Simulation summary

am-InGaZnO4, O atom (bonded to 1 In, 1 Ga and 2 Zn; 2.94 Å from the defect) at interstitial H (charge -1; as a hydroxyl; nearest metals Zn at 2.6 Å, Zn at 2.7 Å, In at 2.7 Å, Ga at 3.1 Å and Ga at 3.3 Å); LAK on r2SCAN geometries (remark: such values missed their lab check; a learned potential made the glass; metals trap two of the electrons, and in HSE06 such forms are almost never as stable as charge +1; includes a lasting rearrangement of the glass); quadrupole coupling C_Q of ¹⁷O: 1.99 MHz
a-Ga-Zn-O (cation ratio Ga:Zn = 5:1), O atom (bonded to 2 Ga and 1 Zn; 3.14 Å from the defect) at an O vacancy (charge 0; the missing O was bonded to 3 Ga; nearest metals Ga at 1.5 Å, Ga at 1.9 Å, Ga at 2.5 Å, Ga at 3.1 Å and Ga at 3.5 Å); DFT-r2SCAN (remark: such values missed their lab check; a learned potential made the glass); quadrupole coupling C_Q of ¹⁷O: 2.09 MHz; field-gradient asymmetry η: 0.84
amorphous 4:2:3 indium-gallium-zinc oxide, O atom (bonded to 1 In, 1 Ga and 2 Zn at 1.89 to 2.25 Å), defect-free, quenched sample 6; DFT-r2SCAN (remark: such values missed their lab check; a learned potential made the glass); quadrupole coupling C_Q of ¹⁷O: 3.83 MHz; field-gradient asymmetry η: 0.29
amorphous 3:1:1 indium-gallium-zinc oxide, O atom (bonded to 3 In and 1 Ga at 1.98 to 2.25 Å), defect-free, quenched sample 1; LAK on r2SCAN geometries (remark: such values missed their lab check; a learned potential made the glass); quadrupole coupling C_Q of ¹⁷O: 2.11 MHz
a-Ga-Zn-O (cation ratio Ga:Zn = 1:2), O atom (bonded to 1 Ga and 2 Zn; to 2 Ga and 2 Zn without the defect; 2.83 Å from the defect) at interstitial H (charge -1; as a hydroxyl; nearest metals Zn at 2.3 Å, Zn at 2.4 Å, Ga at 2.6 Å, Ga at 2.6 Å and Ga at 2.9 Å); DFT-r2SCAN (remark: such values missed their lab check; a learned potential made the glass; metals trap two of the electrons, and in HSE06 such forms are almost never as stable as charge +1); quadrupole coupling C_Q of ¹⁷O: -3.69 MHz; field-gradient asymmetry η: 0.28
a-In-Ga-O (cation ratio In:Ga = 1:2), O atom (bonded to 1 In and 3 Ga at 1.88 to 2.34 Å), defect-free, quenched sample 1; LAK on r2SCAN geometries (remark: such values missed their lab check; a learned potential made the glass); quadrupole coupling C_Q of ¹⁷O: -2.83 MHz
a-Ga-Zn-O (cation ratio Ga:Zn = 2:1), O atom (bonded to 2 Ga and 1 Zn at 1.79 to 2.08 Å), defect-free, quenched sample 1; r2SCAN with semicore states (remark: such values missed their lab check; a learned potential made the glass; the sign means little, as η is near 1); quadrupole coupling C_Q of ¹⁷O: -3.87 MHz
amorphous 5:1:3 indium-gallium-zinc oxide, O atom (bonded to 2 In and 2 Zn at 1.92 to 2.34 Å), defect-free, quenched sample 1; r2SCAN with semicore states (remark: such values missed their lab check; a learned potential made the glass); quadrupole coupling C_Q of ¹⁷O: -3.28 MHz
amorphous 1:3:2 indium-gallium-zinc oxide, O atom (bonded to 2 Ga and 1 Zn; 3.62 Å from the defect) (the lower in coupling of 2 such) at interstitial H (charge -1; as a hydroxyl; nearest metals Ga at 2.4 Å, Zn at 2.6 Å, In at 2.9 Å, Zn at 3.0 Å and Zn at 3.0 Å); LAK on r2SCAN geometries (remark: such values missed their lab check; a learned potential made the glass; metals trap two of the electrons, and in HSE06 such forms are almost never as stable as charge +1; includes a lasting rearrangement of the glass); quadrupole coupling C_Q of ¹⁷O: 4.26 MHz
amorphous 1:3:6 indium-gallium-zinc oxide, O atom (bonded to 1 Ga and 3 Zn; to 1 Ga and 2 Zn without the defect; 3.56 Å from the defect) at an O vacancy holding two H (charge 0; as two H on metals; the missing O was bonded to 1 Ga and 3 Zn; nearest metals Zn at 2.0 Å, Zn at 2.1 Å, Ga at 2.6 Å, Zn at 2.8 Å and Zn at 3.3 Å); LAK on r2SCAN geometries (remark: such values missed their lab check; a learned potential made the glass); quadrupole coupling C_Q of ¹⁷O: 3.24 MHz
a-Ga-Zn-O (cation ratio Ga:Zn = 1:5), O atom (bonded to 4 Zn; 2.91 Å from the defect) at an O vacancy holding two H (charge +2; as one H on metal and a hydroxyl; the missing O was bonded to 4 Zn; nearest metals Zn at 2.1 Å, Zn at 2.2 Å, Zn at 2.3 Å, Zn at 2.8 Å and Zn at 3.7 Å); HSE06 on r2SCAN geometries (remark: such values missed their lab check; a learned potential made the glass); quadrupole coupling C_Q of ¹⁷O: 3.35 MHz
amorphous 2:1:3 indium-gallium-zinc oxide, O atom (bonded to 2 Ga and 2 Zn; 2.45 Å from the defect) at interstitial H (charge -1; as a hydroxyl; nearest metals Ga at 2.4 Å, Zn at 2.5 Å, Zn at 2.5 Å, In at 2.5 Å and Zn at 2.6 Å); HSE06 on r2SCAN geometries (remark: such values missed their lab check; a learned potential made the glass; it may ionize in a larger cell; metals trap two of the electrons, and in HSE06 such forms are almost never as stable as charge +1; includes a lasting rearrangement of the glass); quadrupole coupling C_Q of ¹⁷O: -2.62 MHz
am-In2O3, O atom (bonded to 3 In; 2.75 Å from the defect) at an O vacancy holding one H (charge +1; as H on metal; the missing O was bonded to 3 In; nearest metals In at 2.1 Å, In at 2.3 Å, In at 3.1 Å, In at 3.7 Å and In at 3.9 Å); HSE06 on r2SCAN geometries (remark: such values missed their lab check; a learned potential made the glass; includes a lasting rearrangement of the glass); quadrupole coupling C_Q of ¹⁷O: 4.61 MHz
amorphous 1:1:2 indium-gallium-zinc oxide, O atom (bonded to 1 In, 1 Ga and 1 Zn; 2.73 Å from the defect) at interstitial H (charge -1; as H on metal; nearest metals Ga at 1.6 Å, Ga at 2.4 Å, In at 2.4 Å, Zn at 2.5 Å and Zn at 3.2 Å); HSE06 on r2SCAN geometries (remark: such values missed their lab check; a learned potential made the glass; usually not the lowest form at this charge); quadrupole coupling C_Q of ¹⁷O: 3.85 MHz
amorphous In-Ga-Zn oxide (In:Ga:Zn = 10:1:1), O atom (bonded to 3 In and 1 Zn; 3.69 Å from the defect) at an O vacancy holding one H (charge -1; as H on metal; the missing O was bonded to 3 In and 1 Zn; nearest metals In at 1.7 Å, In at 2.0 Å, In at 2.3 Å, In at 3.5 Å and In at 3.9 Å); HSE06 on r2SCAN geometries (remark: such values missed their lab check; a learned potential made the glass; it may ionize in a larger cell; metals trap two of the electrons, and in HSE06 such forms are almost never as stable as charge +1); quadrupole coupling C_Q of ¹⁷O: 1.47 MHz
a-In-Zn-O (cation ratio In:Zn = 1:2), O atom (bonded to 1 In and 2 Zn; 3.74 Å from the defect) at interstitial H (charge -1; as a hydroxyl; nearest metals Zn at 2.5 Å, Zn at 2.5 Å, In at 2.5 Å, Zn at 2.6 Å and Zn at 2.8 Å); DFT-r2SCAN (remark: such values missed their lab check; a learned potential made the glass; metals trap two of the electrons, and in HSE06 such forms are almost never as stable as charge +1); quadrupole coupling C_Q of ¹⁷O: 3.47 MHz; field-gradient asymmetry η: 0.66
amorphous In-Ga-Zn oxide (In:Ga:Zn = 2:2:1), O atom (bonded to 1 In, 2 Ga and 1 Zn; 3.07 Å from the defect) at interstitial H (charge -1; as H on metal; nearest metals Zn at 1.6 Å, In at 2.3 Å, In at 2.6 Å, Ga at 3.4 Å and In at 3.6 Å); HSE06 on r2SCAN geometries (remark: such values missed their lab check; a learned potential made the glass; usually not the lowest form at this charge); quadrupole coupling C_Q of ¹⁷O: 3.27 MHz
a-In-Zn-O (cation ratio In:Zn = 5:1), O atom (bonded to 3 In and 1 Zn; 2.85 Å from the defect) at an O vacancy holding one H (charge +1; as H on metal; the missing O was bonded to 3 In and 1 Zn; nearest metals In at 2.0 Å, Zn at 2.5 Å, In at 2.6 Å, In at 2.8 Å and In at 3.0 Å); DFT-r2SCAN (remark: such values missed their lab check; a learned potential made the glass); quadrupole coupling C_Q of ¹⁷O: 1.14 MHz; field-gradient asymmetry η: 0.73
amorphous 2:1:1 indium-gallium-zinc oxide, O atom (bonded to 2 In, 1 Ga and 1 Zn; to 1 In, 1 Ga and 1 Zn without the defect; 2.58 Å from the defect) at an O vacancy holding one H (charge -1; as H on metal; the missing O was bonded to 1 In and 2 Ga; nearest metals Ga at 1.9 Å, In at 2.0 Å, Ga at 2.7 Å, Zn at 3.1 Å and Zn at 3.3 Å); HSE06 on r2SCAN geometries (remark: such values missed their lab check; a learned potential made the glass; it may ionize in a larger cell; metals trap two of the electrons, and in HSE06 such forms are almost never as stable as charge +1); quadrupole coupling C_Q of ¹⁷O: 2.51 MHz
amorphous In-Ga-Zn oxide (In:Ga:Zn = 3:1:2), O atom (bonded to 1 In, 1 Ga and 2 Zn; 3.52 Å from the defect) at interstitial H (charge +1; as a hydroxyl; nearest metals Zn at 2.3 Å, Zn at 2.5 Å, Zn at 2.5 Å, In at 2.6 Å and In at 2.7 Å); HSE06 on r2SCAN geometries (remark: such values missed their lab check; a learned potential made the glass; the sign means little, as η is near 1); quadrupole coupling C_Q of ¹⁷O: -2.76 MHz
amorphous Ga2O3, O atom (bonded to 4 Ga; 2.29 Å from the defect) at interstitial H (charge -1; as a hydroxyl; nearest metals Ga at 2.4 Å, Ga at 2.5 Å, Ga at 2.5 Å, Ga at 2.6 Å and Ga at 2.9 Å); LAK on r2SCAN geometries (remark: such values missed their lab check; a learned potential made the glass; metals trap two of the electrons, and in HSE06 such forms are almost never as stable as charge +1); quadrupole coupling C_Q of ¹⁷O: 4.37 MHz
amorphous 4:1:1 indium-gallium-zinc oxide, O atom (bonded to 1 In, 1 Ga and 2 Zn at 1.89 to 2.24 Å), defect-free, quenched sample 4; DFT-r2SCAN (remark: such values missed their lab check; a learned potential made the glass; the sign means little, as η is near 1); quadrupole coupling C_Q of ¹⁷O: -2.02 MHz; field-gradient asymmetry η: 0.98
a-Ga-Zn-O (cation ratio Ga:Zn = 1:1), O atom (bonded to 2 Ga and 1 Zn at 1.82 to 1.98 Å) (the lower in coupling of 2 such), defect-free, quenched sample 2; LAK on r2SCAN geometries (remark: such values missed their lab check; a learned potential made the glass); quadrupole coupling C_Q of ¹⁷O: 4.17 MHz
amorphous 2:3:1 indium-gallium-zinc oxide, O atom (bonded to 2 In, 1 Ga and 1 Zn; to 1 In, 1 Ga and 1 Zn without the defect; 3.63 Å from the defect) at an O vacancy holding one H (charge +1; as H on metal; the missing O was bonded to 1 In, 2 Ga and 1 Zn; nearest metals Ga at 2.0 Å, Ga at 2.2 Å, Zn at 2.2 Å, In at 2.6 Å and Ga at 2.9 Å); HSE06 on r2SCAN geometries (remark: such values missed their lab check; a learned potential made the glass; includes a lasting rearrangement of the glass); quadrupole coupling C_Q of ¹⁷O: 4.07 MHz
amorphous In-Ga oxide (In:Ga = 3:1), O atom (bonded to 4 In; 2.63 Å from the defect) at an O vacancy holding one H (charge -1; as H on metal; the missing O was bonded to 3 In and 1 Ga; nearest metals In at 2.0 Å, Ga at 2.1 Å, In at 2.5 Å, In at 3.3 Å and In at 3.6 Å); HSE06 on r2SCAN geometries (remark: such values missed their lab check; a learned potential made the glass; it may ionize in a larger cell; metals trap two of the electrons, and in HSE06 such forms are almost never as stable as charge +1; includes a lasting rearrangement of the glass); quadrupole coupling C_Q of ¹⁷O: -2.29 MHz
a-In-Ga-O (cation ratio In:Ga = 1:1), O atom (bonded to 3 In and 1 Ga; 3.94 Å from the defect) at interstitial H (charge -1; as H on metal; nearest metals In at 1.8 Å, Ga at 2.1 Å, In at 2.3 Å, Ga at 3.3 Å and In at 3.4 Å); DFT-r2SCAN (remark: such values missed their lab check; a learned potential made the glass; usually not the lowest form at this charge; the sign means little, as η is near 1); quadrupole coupling C_Q of ¹⁷O: -1.85 MHz; field-gradient asymmetry η: 0.92
amorphous 1:2:1 indium-gallium-zinc oxide, O atom (bonded to 2 Ga and 1 Zn; to 3 Ga without the defect; 2.78 Å from the defect) at an O vacancy (charge +2; the missing O was bonded to 2 Ga and 1 Zn; nearest metals Zn at 2.1 Å, Ga at 2.7 Å, Ga at 2.9 Å, Ga at 3.3 Å and Ga at 3.3 Å); LAK on r2SCAN geometries (remark: such values missed their lab check; a learned potential made the glass; includes a lasting rearrangement of the glass); quadrupole coupling C_Q of ¹⁷O: 3.76 MHz